## cubic ZnRhRuTi [F-43m]
PET-OMat-S (machine-learned potential) results
shear modulus (Hill average): 67.34 GPa
Young's modulus (Hill average): 180.1 GPa
elastic constant C11: 243.0 GPa
elastic constant C12: 155.2 GPa
elastic constant C44: 89.67 GPa
Poisson's ratio (Hill average): 0.337

## orthorhombic Al2NiCo5Nb4 [Amm2]
MACE-MPA-0 (machine-learned potential) results
shear modulus (Hill average): 72.37 GPa
Young's modulus (Hill average): 193.4 GPa
highest zone-centre vibration of the computed cell: 413.5 cm⁻¹
Poisson's ratio (Hill average): 0.336
longitudinal speed of sound in a polycrystal: 5.999 km/s
transverse speed of sound in a polycrystal: 2.982 km/s

## rhombohedral CuAg6 [R-3]
PET-OMAD-S (machine-learned potential) results
shear modulus (Hill average): 35.87 GPa
Young's modulus (Hill average): 97.56 GPa
elastic constant C11: 175.2 GPa
elastic constant C12: 92.21 GPa
elastic constant C13: 81.20 GPa
elastic constant C33: 186.2 GPa

## rhombohedral ordered Cd0.75Zn0.25S0.25Te0.75 [R3m]
PBEsol results
shear modulus (Hill average): 16.62 GPa
Young's modulus (Hill average): 44.54 GPa
elastic constant C11: 72.13 GPa
elastic constant C12: 33.78 GPa
elastic constant C13: 31.44 GPa

## Ca2CdPSb [Cmc21]
PET-OMAD-S (machine-learned potential) results
shear modulus (Hill average): 28.04 GPa
Young's modulus (Hill average): 69.57 GPa
highest zone-centre vibration of the computed cell: 265.4 cm⁻¹
Poisson's ratio (Hill average): 0.241
longitudinal speed of sound in a polycrystal: 4.301 km/s
transverse speed of sound in a polycrystal: 2.514 km/s

## rhombohedral ZnNiPd2Sc4 [R-3m]
PET-OMat-S (machine-learned potential) results
shear modulus (Hill average): 31.75 GPa
Young's modulus (Hill average): 85.91 GPa
elastic constant C11: 147.0 GPa
elastic constant C12: 77.72 GPa
elastic constant C13: 67.21 GPa
elastic constant C33: 157.7 GPa

## monoclinic ordered Mg0.25Hg0.25Zn0.5S [Cm]
SevenNet-l3i5 (machine-learned potential) results
shear modulus (Hill average): 20.97 GPa
Young's modulus (Hill average): 56.17 GPa
highest zone-centre vibration of the computed cell: 344.4 cm⁻¹
Poisson's ratio (Hill average): 0.340
longitudinal speed of sound in a polycrystal: 4.402 km/s
transverse speed of sound in a polycrystal: 2.169 km/s

## tetragonal La5Mg4Ca [P4/mmm]
PET-OMat-S (machine-learned potential) results
shear modulus (Hill average): 15.56 GPa
Young's modulus (Hill average): 39.25 GPa
elastic constant C11: 39.39 GPa
elastic constant C12: 25.28 GPa
elastic constant C13: 23.07 GPa
elastic constant C33: 29.69 GPa

## CaHfBr6 [Pmma]
r2SCAN+D3(BJ) results
shear modulus (Hill average): 12.40 GPa
Young's modulus (Hill average): 32.01 GPa
Poisson's ratio (Hill average): 0.290

## monoclinic Cd2BaRb2SeS3 [Cm]
PET-MAD-S 1.6 (machine-learned potential) results
shear modulus (Hill average): 10.47 GPa
Young's modulus (Hill average): 26.26 GPa
highest zone-centre vibration of the computed cell: 279.8 cm⁻¹
energy of mixing from Rb2BaCd2Se4 and Rb2BaCd2S4 in the C2/m structure: 6.078 meV/atom
Poisson's ratio (Hill average): 0.255
longitudinal speed of sound in a polycrystal: 2.810 km/s

## orthorhombic Co5Mo2Cr [Cmmm]
PET-OMat-S (machine-learned potential) results
shear modulus (Hill average): 111.5 GPa
Young's modulus (Hill average): 287.1 GPa
Poisson's ratio (Hill average): 0.288
longitudinal speed of sound in a polycrystal: 6.265 km/s
transverse speed of sound in a polycrystal: 3.417 km/s
elastic Debye temperature: 499.6 K

## rhombohedral CoRh2Ru [R-3m]
MACE-MPA-0 (machine-learned potential) results
shear modulus (Hill average): 144.9 GPa
Young's modulus (Hill average): 368.9 GPa
elastic constant C11: 500.8 GPa
elastic constant C12: 180.9 GPa
elastic constant C13: 143.5 GPa
elastic constant C33: 503.2 GPa

## Zr5Se2S2 [C2/m]
MACE-MPA-0 (machine-learned potential) results
shear modulus (Hill average): 32.42 GPa
Young's modulus (Hill average): 84.87 GPa
highest zone-centre vibration of the computed cell: 277.9 cm⁻¹
energy of mixing from Zr5Se4 and Zr5S4 in the I4/m structure: 6.167 meV/atom
Poisson's ratio (Hill average): 0.309
longitudinal speed of sound in a polycrystal: 4.462 km/s

## tetragonal RuZr4 [I4/m]
PET-OMAD-S (machine-learned potential) results
shear modulus (Hill average): 40.12 GPa
Young's modulus (Hill average): 106.5 GPa
elastic constant C11: 150.6 GPa
elastic constant C12: 75.81 GPa
elastic constant C13: 72.41 GPa
elastic constant C33: 188.8 GPa

## triclinic NiFe5 [P-1]
SevenNet-0 (machine-learned potential) results
shear modulus (Hill average): 50.94 GPa
Young's modulus (Hill average): 136.3 GPa
Poisson's ratio (Hill average): 0.338
longitudinal speed of sound in a polycrystal: 5.094 km/s
transverse speed of sound in a polycrystal: 2.521 km/s
elastic Debye temperature: 371.4 K

## tetragonal ordered Cd0.2Hg0.8S0.4Se0.6 [I-4m2]
PBEsol results
shear modulus (Hill average): 15.03 GPa
Young's modulus (Hill average): 41.32 GPa
elastic constant C11: 81.19 GPa
elastic constant C12: 35.18 GPa
elastic constant C13: 49.48 GPa
elastic constant C33: 64.63 GPa

## orthorhombic TiMg2SiN4 [Pmn21]
PET-OMat-S+D3(BJ) (machine-learned potential) results
shear modulus (Hill average): 73.19 GPa
Young's modulus (Hill average): 190.4 GPa
Poisson's ratio (Hill average): 0.301
longitudinal speed of sound in a polycrystal: 8.850 km/s
transverse speed of sound in a polycrystal: 4.724 km/s
elastic Debye temperature: 697.5 K

## hexagonal Ni2Ti [P63/mmc]
MEAM (force field) results
shear modulus (Hill average): 70.00 GPa
Young's modulus (Hill average): 183.0 GPa
elastic constant C11: 264.6 GPa
elastic constant C12: 110.1 GPa
elastic constant C13: 102.0 GPa
elastic constant C33: 266.4 GPa

## La3MnGaS7 [P63]
PBEsol results
remark: not the ground state
shear modulus (Hill average): 30.09 GPa
Young's modulus (Hill average): 77.63 GPa
elastic constant C11: 109.3 GPa
elastic constant C12: 36.78 GPa
elastic constant C13: 49.19 GPa
elastic constant C33: 72.26 GPa

## orthorhombic GaZn2Hf2 [Cmmm]
PET-MAD-S 1.6 (machine-learned potential) results
shear modulus (Hill average): 58.32 GPa
Young's modulus (Hill average): 149.2 GPa
Poisson's ratio (Hill average): 0.279
longitudinal speed of sound in a polycrystal: 4.168 km/s
transverse speed of sound in a polycrystal: 2.307 km/s
elastic Debye temperature: 298.2 K

## trigonal NaRbTeBr6 [P312]
PBEsol results
shear modulus (Hill average): 2.81 GPa
Young's modulus (Hill average): 7.61 GPa
elastic constant C11: 15.52 GPa
elastic constant C12: 10.08 GPa
elastic constant C13: 6.84 GPa

## Sc8FeRu3Pd4 [I4/mmm]
SevenNet-0 (machine-learned potential) results
shear modulus (Hill average): 16.87 GPa
Young's modulus (Hill average): 48.59 GPa
highest zone-centre vibration of the computed cell: 257.1 cm⁻¹
energy of mixing from Sc2RuPd and Sc2FePd in the P4/mmm structure: -1.193 meV/atom
Poisson's ratio (Hill average): 0.440
longitudinal speed of sound in a polycrystal: 4.761 km/s

## Cu4Ge2SeS5 [P1]
SevenNet-0+D3(BJ) (machine-learned potential) results
shear modulus (Hill average): 17.64 GPa
Young's modulus (Hill average): 49.19 GPa
highest zone-centre vibration of the computed cell: 364.6 cm⁻¹
energy of mixing from Cu2GeSe3 and Cu2GeS3 in the Cc structure: 7.517 meV/atom
Poisson's ratio (Hill average): 0.394
longitudinal speed of sound in a polycrystal: 4.593 km/s

## orthorhombic AlZrHf2N [Cmc21]
PET-OMAD-S (machine-learned potential) results
shear modulus (Hill average): 80.58 GPa
Young's modulus (Hill average): 201.4 GPa
highest zone-centre vibration of the computed cell: 528.4 cm⁻¹
energy of mixing from Hf3AlN and Zr3AlN in the Cmcm structure: -0.484 meV/atom
Poisson's ratio (Hill average): 0.250
longitudinal speed of sound in a polycrystal: 4.969 km/s

## hexagonal AuLaSi [P63/mmc]
PET-OMAD-S (machine-learned potential) results
shear modulus (Hill average): 44.24 GPa
Young's modulus (Hill average): 113.4 GPa
elastic constant C11: 173.6 GPa
elastic constant C12: 78.93 GPa
elastic constant C13: 49.21 GPa
elastic constant C33: 109.1 GPa

## hexagonal In3BN4 [P63mc]
GFN1-xTB (tight binding) results
shear modulus (Hill average): 42.33 GPa
Young's modulus (Hill average): 112.0 GPa
elastic constant C11: 163.7 GPa
elastic constant C12: 91.38 GPa
elastic constant C13: 61.45 GPa
elastic constant C33: 196.4 GPa

## monoclinic La4Mg4N4S3O [Cm]
MACE-MPA-0 (machine-learned potential) results
shear modulus (Hill average): 16.96 GPa
Young's modulus (Hill average): 45.20 GPa
highest zone-centre vibration of the computed cell: 499.8 cm⁻¹
Poisson's ratio (Hill average): 0.333
longitudinal speed of sound in a polycrystal: 3.933 km/s
transverse speed of sound in a polycrystal: 1.970 km/s

## orthorhombic Cr3TiTa2P3 [Amm2]
PET-OMat-S (machine-learned potential) results
shear modulus (Hill average): 132.9 GPa
Young's modulus (Hill average): 335.1 GPa
highest zone-centre vibration of the computed cell: 435.9 cm⁻¹
energy of mixing from TaCrP and TiCrP in the P-62m structure: -12.93 meV/atom
Poisson's ratio (Hill average): 0.261
longitudinal speed of sound in a polycrystal: 6.650 km/s

## monoclinic AlSiSe [C2/m]
r2SCAN+rVV10 results
shear modulus (Hill average): 23.99 GPa
Young's modulus (Hill average): 59.80 GPa
Poisson's ratio (Hill average): 0.246

## Ba3In2As4 [C2/m]
SevenNet-0 (machine-learned potential) results
shear modulus (Hill average): 7.94 GPa
Young's modulus (Hill average): 21.62 GPa
Poisson's ratio (Hill average): 0.362
longitudinal speed of sound in a polycrystal: 2.612 km/s
transverse speed of sound in a polycrystal: 1.216 km/s
elastic Debye temperature: 128.0 K

## trigonal ordered Ba0.5Sr0.5SO4 [P-3m1]
PBEsol results
shear modulus (Hill average): 20.11 GPa
Young's modulus (Hill average): 53.45 GPa
elastic constant C11: 82.43 GPa
elastic constant C12: 41.05 GPa

## Cr2Fe5 [I4/mmm]
PET-OMat-S (machine-learned potential) results
shear modulus (Hill average): 76.98 GPa
Young's modulus (Hill average): 198.4 GPa
elastic constant C11: 254.9 GPa
elastic constant C12: 113.0 GPa
elastic constant C13: 103.2 GPa
elastic constant C33: 257.9 GPa